Crystal; Space group; System; Theory; Remark; Result; experiment
rammelsbergite (nickel diarsenide); Pnnm; (100) face, 7.1 Å film; LDA; doubtful: it includes the strain energy of another functional's geometry; surface energy 1.6 J/m2; -
Bi₂La₄Sb₂ScZr₃; C2; -; PET-OMat-S (machine-learned potential); -; energy of formation -0.7 eV/atom; -
Cd₂Hg₃S₃Se₂; Imm2; As incorporated on the Se sublattice (site 2 of 2), 1 in 6; TM; doubtful: it includes the strain energy of another functional's geometry; substitution energy 1.7 eV; -
ZrGe (zirconium monogermanide); Cmcm; (010) face, 10.1 Å film; r2SCAN; -; "mean distance to the nearest neighbour 2.739 Å; distance between the film's outermost nuclei 7.709 Å; shortest distance between two atoms 2.723 Å"; -
Co₂CuNi₂; P-3m1; -; PBEsol; -; energy of formation 0.0 eV/atom; -
BaRh2In; P63/mmc; (10-10) surface, 4.0 Å film; HSE06; -; calculated band gap 0.0 eV; -
Cd₃MgO₆Zn₂; Pm; La incorporated on the Mg sublattice, 1 in 4; r2SCAN; -; "lattice constant a 5.904 Å; lattice constant b 3.422 Å; lattice constant c 8.473 Å; mean distance from the doped site to its 4 nearest neighbours 2.297 Å; change in volume per atom 2.556 %"; -
BaGa₄Ir₂Pd; R-3m; neutral vacant Ga site (10-fold site), 32-atom cell, from the pure elements; r²SCAN+SOC; doubtful: it includes the strain energy of another functional's geometry; defect formation energy 1.5 eV; -
Cd4HgSeTe4; I-4; -; PBEsol+D3; -; volume 32 Å³/atom; -
InSbSe; Pm; atomically thin sheet, 2 layers; r²SCAN+rVV10; -; cleavage energy 0.3 J/m2; -
Bi₃PS₃; P2₁/m; Sb incorporated on the S sublattice (site 2 of 3), 1 in 12; PBEsol; -; calculated gap between filled and empty levels 0.000 eV; -
(100) Au₈Cr surface; I4/mmm; 8.6 Å film; PBEsol+DMFT; -; "largest lasting moment of a d shell in the paramagnet 4.504 μB; largest instantaneous moment of a d shell 4.564 μB"; -
NbMoSe4; Cm; -; rMGGAC; -; density of states within about 0.4 eV of the Fermi level 0.384 states/eV per atom; -
AlInS₃; Cmc2₁; atomically thin sheet, 1 layer; rVV10; -; cleavage energy 0.3 J/m2; -
Au₃Ge₄La₂Ni; P-4m2; neutral vacant Ge site (site 2 of 3), 30-atom cell; HSE06; -; density of states within about 0.4 eV of the Fermi level 0.388 states/eV per atom; -
(001) PPtS surface; P2₁3; 8.7 Å film; r2SCAN; -; density of states within about 0.2 eV of the Fermi level 0.343 states/eV per atom; -
Ag3Al; P-6m2; (11-20) surface, 4.3 Å film; HSE06; -; calculated band gap 0.0 eV; -
MnPtSe3S; Pm; -; SCAN+rVV10; doubtful: the cell isn't fully relaxed; net moment 0.5 μB/atom; -
Bi₄InTe₇; P-3m1; neutral Te on the Bi site (site 1 of 2), 36-atom cell, from the pure elements; LDA; doubtful: it includes the strain energy of another functional's geometry; defect formation energy 0.8 eV; -
Ga4Al4AsSb7; Cm; -; PET-MAD-S 1.6 (machine-learned potential); -; energy of formation -0.3 eV/atom; -
Al5N4P; I-4m2; neutral N vacancy (site 1 of 2), 50-atom cell, from the pure elements; PET-OMat-S (machine-learned potential); -; defect formation energy 4.5 eV; -
(010) Al₅Ir₆Zr surface; Cmmm; 12.5 Å film; PBEsol; -; surface energy 2.4 J/m2; -
TiVO4; P21/m; Br substituting for O (site 4 of 4), 1 in 16; HSE06; -; "calculated gap between filled and empty levels 2.146 eV; net spin moment of the cell 5 μB; largest spin moment on one atom 1.544 μB"; -
ferroelectric LiTaO3; R3c; Se substituting for Li, 1 in 8; optB88-vdW; -; "calculated widest gap near the Fermi level 1.317 eV; calculated gap between filled and empty levels 0.000 eV"; undoped LiTaO3 (R3c): band gap 4.7 eV
(100) Cu₂FePt surface; I-4m2; 7.4 Å film; r2SCAN; -; net moment 0.9 μB/atom; -
CuLa₂Pd₂; Immm; neutral vacant Cu site, 40-atom cell; r2SCAN; -; density of states within about 0.4 eV of the Fermi level 0.734 states/eV per atom; -
(110) pyrite-type rhodium dioxide surface; -; 10.2 Å film; HSE06; -; work function 6.0 eV; -
(010) Ni₂ScYZn surface; Imm2; 10.4 Å film; SOGGA; doubtful: it includes the strain energy of another functional's geometry; surface energy 1.7 J/m2; -
Al₃Ir; P6₃/mmc; Ta incorporated on the Ir sublattice, 5.56% Ta; HSE06; -; density of states within about 0.4 eV of the Fermi level 0.134 states/eV per atom; -
Al₂I₂La₃; P-1; -; HSE06; -; density of states within about 0.4 eV of the Fermi level 0.471 states/eV per atom; -
Pd₂Pt₅Sc; I4/mmm; neutral Pt on the Pd site, 32-atom cell, from the pure elements; vdW-DF-C09; doubtful: it includes the strain energy of another functional's geometry; defect formation energy 0.0 eV; -
Al₃Ga₃InN₇; R3m; neutral vacant N site (site 4 of 7), 42-atom cell, from the pure elements; PET-OMat-S (machine-learned potential); -; defect formation energy 3.9 eV; -